Calculated properties

RbZnSbCl6 (space group P312)
functional: r2SCAN+rVV10
ab-plane hole mass: 21 m_e
hole eff. mass (c direction): 24 m_e

C18H20N8O2Pd (space group P-1)
functional: r2SCAN+rVV10
a-axis hole effective mass: 2.1 m_e

CdBeS2 (space group Pmc2_1)
functional: DFT (r2SCAN)
a-axis hole effective mass: 0.33 m_e
effective hole mass parallel to b: 2.3 m_e
hole eff. mass (c direction): 2.4 m_e

Cu2CoB2O6 (space group P2_1/c)
functional: r2SCAN+U
hole effective mass at 5° from the normal to the bc plane: 2.1 m_e
hole effective mass at 5° from the c axis: 5.7 m_e

ZnTiSb(PO4)3 (space group R3c)
functional: DFT (r2SCAN)
ab-plane hole mass: 3.0 m_e
hole eff. mass (c direction): 5.2 m_e

Cs2Na2ZnAs2 (space group R-3m)
functional: r2SCAN+rVV10
ab-plane hole mass: 2.7 m_e
hole eff. mass (c direction): 1.6 m_e

GeIrSe (space group P2_1/c)
functional: DFT (r2SCAN)
hole effective mass at 8° from the normal to the bc plane: 0.23 m_e
effective hole mass parallel to b: 0.67 m_e
hole effective mass at 8° from the c axis: 0.86 m_e

Ba3Bi2 (space group P-3m1)
functional: r2SCAN+rVV10
ab-plane hole mass: 0.96 m_e
hole eff. mass (c direction): 0.13 m_e

Ac2UNpO8 (space group P-1)
functional: DFT (r2SCAN)
hole effective mass at 14° from [111]: 29 m_e
hole effective mass at 17° from [11−1]: 33 m_e
hole effective mass at 9° from [1−10]: 36 m_e

ordered BaTe0.25Se0.25S0.5 (space group P2/m)
functional: r2SCAN+rVV10
effective hole mass parallel to b: 0.44 m_e
hole effective mass at 3° from [101]: 0.90 m_e
hole effective mass at 2° from [10−1]: 2.6 m_e

β-zirconium fluoride
functional: DFT (r2SCAN)
hole effective mass at 5° from [10−1]: 3.5 m_e
effective hole mass parallel to b: 8.4 m_e
hole effective mass at 24° from [101]: 15 m_e

antimony(III) sulfate (space group P2_1/c)
functional: DFT (r2SCAN)
effective hole mass parallel to b: 1.4 m_e
hole effective mass at 10° from [101]: 15 m_e
hole effective mass at 11° from [10−1]: 28 m_e

C6H12N2O4 (space group P2_1)
functional: r2SCAN+rVV10
effective hole mass parallel to b: 7.4 m_e
mh at 8° to the (001) plane normal: 11 m_e
effective mass of holes at 8° to the a-axis: 45 m_e

C8H18Cl6N10P6 (space group P-1)
functional: r2SCAN+rVV10
hole effective mass at 15° from [110]: 8.2 m_e
hole effective mass at 6° from [1−10]: 20 m_e
mh at 16° to the (001) plane normal: 28 m_e

NiCo2SiO4 (space group Cm)
functional: r2SCAN+U
hole effective mass at 7° from [101]: 1.3 m_e
effective hole mass parallel to b: 8.2 m_e
hole effective mass at 9° from [10−1]: 12 m_e

Na3WO4F (space group Pnma)
functional: DFT (r2SCAN)
a-axis hole effective mass: 1.9 m_e
hole eff. mass (c direction): 41 m_e

copper(II) metaphosphate (space group C2/c)
functional: DFT (r2SCAN)
a-axis hole effective mass: 1.7 m_e
effective hole mass parallel to b: 2.4 m_e

Mg2VN3 (space group Cmc2_1)
functional: DFT (r2SCAN)
hole eff. mass (c direction): 0.79 m_e
effective hole mass parallel to b: 2.5 m_e
a-axis hole effective mass: 4.1 m_e

mullite-type Bi2Fe2Al2O9
functional: r2SCAN+U
hole eff. mass (c direction): 1.4 m_e
a-axis hole effective mass: 7.0 m_e
effective hole mass parallel to b: 24 m_e

Li8ThSe6 (space group R-3)
functional: DFT (r2SCAN)
ab-plane hole mass: 2.1 m_e
hole eff. mass (c direction): 2.5 m_e

NaInAs (space group C2/m)
functional: r2SCAN+rVV10
hole effective mass at 22° from the c axis: 0.21 m_e
effective hole mass parallel to b: 1.5 m_e
hole effective mass at 6° from [101]: 1.5 m_e

CdP2 (space group Pna21)
functional: DFT (r2SCAN)
effective hole mass parallel to b: 0.49 m_e
hole eff. mass (c direction): 0.52 m_e
a-axis hole effective mass: 1.4 m_e

C7H5Cl5OTi (space group P-1)
functional: r2SCAN+rVV10
hole effective mass at 24° from [11−1]: 5.6 m_e
hole effective mass at 12° from [1−1−1]: 8.8 m_e
hole effective mass at 12° from [1−11]: 29 m_e

GdPSe3S (space group P-1)
functional: r2SCAN+rVV10
mh* (2° from b*): 1.1 m_e
hole effective mass at 19° from [101]: 2.1 m_e
hole effective mass at 23° from [10−1]: 11 m_e